r²SCAN+rVV10 gives a Ru atom (in C7H9O3Ru; bonded to 3 C, and to 2 O of the surface) of the adsorbed product of the step O-Ru(EtCp)* + O3 → O-Ru(EtCpO3)* (earlier: Ru(EtCp)(dmpd) binds at O-H and loses dmpd as Hdmpd; dmpd = 2,4-dimethylpentadienyl) on silanol-terminated SiO2 (α-cristobalite, (101) face) with 4.9 single ≡Si–OH sites per nm² (coverage 0.61 per nm²) (remark: the product may have lower forms) a d_min(Ru–C) of 2.07 angstrom, a largest bonded Ru–C distance of 2.14 angstrom, a smallest r(Ru–O) to a substrate atom of 2.03 angstrom, a longest Ru–O(surf) bond length of 2.42 angstrom and a height h above the top non-H atom of the adsorbate-free slab of 1.0 angstrom.